Simulation summary

a Ge dangling bond (backed by three O) with added NH2 near the interface of GeO2 on Ge(001), 3.6 Å into the amorphous GeO2 from interface 2 / r²SCAN (remark: one site in one model; shallow levels aren't counted; a lower structure may be missing) / charge state of lowest formation energy over the whole Ge band gap 0.00 e